Computed values

We ran DFT (r2SCAN) on the barium strontium platinum silicide Ba3SrPt3Si20 [Pm-3n, cubic] and found that its theoretical band gap is 0.00 eV. We ran r2SCANh on the gold indium oxide AuInO2 [R-3m, rhombohedral] and found that its theoretical least direct gap is 2.27 eV, its theoretical band gap with spin-orbit coupling is 0.91 eV, its density is 9.76 g/cm³ and its energy above competing phases is 16 meV/atom.